First-principles data

cubic NbNOF6 (I213), (211) surface plane by r²SCAN+rVV10 (remark: perhaps lowered by a distortion) -> surface formation energy 0.21 J m⁻²
Pd5Zn2 (I4/mmm), (001) surface by LDA -> surface formation energy 2.03 J m⁻²
FeCoSi2 (P21), (011) surface by r2SCAN -> surface formation energy 2.23 J m⁻²
tetragonal LiBe2BO4 (I-4), (102) surface plane by r2SCAN -> surface formation energy 1.12 J m⁻²